formula	functional	remark	electron barrier [eV]	hole barrier [eV]
tetragonal TaO2(100)/orthorhombic Ta3N5(110)	r²SCAN+rVV10 with HSE06 band edges	this method failed a lab check: a barrier's change between two metals on one substrate	0.06	2.17